Simulation summary

triclinic C54H58Ge2 (No. 2); r2SCAN+D3(BJ) (remark: doubtful: it includes the strain energy of another functional's geometry); formation enthalpy: -0.07 eV/atom
hexagonal Sc2Te (No. 186); r2SCAN; formation enthalpy: -0.69 eV/atom
trigonal VNi4Si5 (No. 156); PBEsol; formation enthalpy: -0.40 eV/atom
orthorhombic PdSiS (No. 29); SOGGA; formation enthalpy: -0.62 eV/atom
TiFeNiAl (F-43m); mBEEF (remark: doubtful); formation enthalpy: -0.61 eV/atom
hexagonal W3Se2Te4 (No. 187); LDA (remark: doubtful: it includes the strain energy of another functional's geometry); formation enthalpy: -0.23 eV/atom
orthorhombic VFeCoPt (No. 47); PET-OMat-S (machine-learned potential); formation enthalpy: -0.31 eV/atom
Ti4ZrC2Se (P-6m2); r2SCAN; formation enthalpy: -0.88 eV/atom
monoclinic Zr4GeSSe9 (No. 8); rev-vdW-DF2; formation enthalpy: -1.12 eV/atom
PbCu2O3 (Cmmm); MACE-MPA-0 (machine-learned potential); formation enthalpy: -0.80 eV/atom
rhombohedral CaY3Ga8 (No. 160); PET-OMAD-S (machine-learned potential); formation enthalpy: -0.59 eV/atom
Co8Ru (I4/mmm); MACE-MPA-0 (machine-learned potential); formation enthalpy: 0.08 eV/atom
orthorhombic MnFe3PtCo (No. 25); PBEsol (remark: doubtful); formation enthalpy: -0.03 eV/atom
tetragonal CsNa2VO4 (No. 121); RPA@r2SCAN (remark: doubtful: it includes the strain energy of another functional's geometry); formation enthalpy: -2.28 eV/atom
GeSi4C (Imm2); PET-OMat-S (machine-learned potential); formation enthalpy: 0.17 eV/atom
tetragonal CaMgMnGa2 (No. 123); PET-OMat-S (machine-learned potential); formation enthalpy: -0.07 eV/atom
CoGa2 (Fddd); BEEF-vdW (remark: doubtful: it includes the strain energy of another functional's geometry); formation enthalpy: -0.19 eV/atom
triclinic Co2Ni3Pt5Cu6 (No. 1), ordering with P1 symmetry, 41% of pairs unlike; BEEF-vdW (remark: doubtful: it includes the strain energy of another functional's geometry); formation enthalpy: 0.01 eV/atom
cubic SiSn (No. 221); r2SCAN; formation enthalpy: 0.69 eV/atom
rhombohedral MgHgCd2Te4 (No. 160); HSE06; formation enthalpy: -0.63 eV/atom
orthorhombic Rh2Ni3 (No. 71); r2SCAN (remark: doubtful: it includes the strain energy of another functional's geometry); formation enthalpy: 0.03 eV/atom
tetragonal Nb2Sn (No. 139); PBEsol; formation enthalpy: -0.20 eV/atom
monoclinic Pd4Al3Ga3 (No. 13); PET-OMAD-S (machine-learned potential); formation enthalpy: -0.68 eV/atom
RuCo5 (Cmmm); PET-OMat-S (machine-learned potential); formation enthalpy: 0.12 eV/atom